Simulation summary

Crystal  Space group  Functional  Result
CsNdCdTe₃  Cmcm  r²SCAN+rVV10  hole effective mass along the a axis 0.21 m₀; effective hole mass along the crystallographic c axis 1.6 m₀; b-axis hole effective mass 1.9 m₀
TlZnCrCl₆  P312  r²SCAN+U+rVV10  calculated minimum direct band gap 2.57 eV; calculated band gap with SOC 2.45 eV
MgCdGa₄S₈  P4̄  r²SCAN  energy separation between the two highest valence bands 0.00 eV
Sr5CaSe6  C2/m  r²SCAN+rVV10  energy above the convex hull 8 meV/atom; cohesive energy (E_coh) 4.72 eV atom⁻¹; density ρ 4.45 g/cm^3
Fe3PtP4  Pm  r²SCAN  mean Bader atomic volume of iron 9.4 Å³; mean Bader atomic volume of platinum 16.0 Å³; mean Bader atomic volume of phosphorus 13.3 Å³
La₂GaBi  Cmcm  r²SCAN+rVV10  mean Bader atomic volume of lanthanum 26.1 Å³; mean Bader atomic volume of gallium 33.0 Å³; mean Bader atomic volume of bismuth 46.1 Å³
La₃Zn₉Al₂  Immm  r²SCAN  per-atom electron population of the occupied Al(3p) states 2.9; centre of gravity of the occupied Al 3p states with respect to the Fermi energy -3.08 eV
Sr₅Rh₂Sb  I4/mcm  r²SCAN  DOS(E_F) (with SOC) 0.42 per eV per atom
La₂TaPt₃Si₄  P4̄m2  r²SCAN  DOS at the Fermi level 0.36 per eV per atom
MgRh2Sb  Fm-3m  r²SCAN  DOS at the Fermi level 0.54 per eV per atom
CsTl₂Sb  Cmcm  r²SCAN+rVV10  formation energy -0.3 eV atom⁻¹
AuScO₂  P6₃/mmc  r²SCAN  energy above the convex hull 17 meV/atom; cohesive energy (E_coh) 5.71 eV atom⁻¹; density ρ 8.24 g/cm^3; DFT+SOC formation energy -2.422 eV atom⁻¹